Computed values

crystal  space group  system  functional  electron affinity [eV]
SnGeO4  Cmmm  (100) surface, 12.9 Å film  PBE  7.6
(11-20) SnGe<sub>2</sub>SeTe<sub>2</sub> surface  P3m1  thickness t = 4.2 Å  PBE  3.9